| compound | space group | case | functional | remark | ²⁷Al nuclear quadrupole coupling constant (NQCC) [MHz] | N↑ − N↓ in the atom's Voronoi cell [electrons] |
|---|---|---|---|---|---|---|
| α-Al2O3 | R-3c | C on Al's site next to Zr on Al's site, charge +1, spin 1/2, about C3 symmetry, nucleus: Al with 6 O at 1.84 to 1.96 Å, 2.96 Å from the atom with the most spin, mean of 3 alike | r²SCAN on HSE06 geometries | this charge is never the stable one | 5.24 | 0.003 |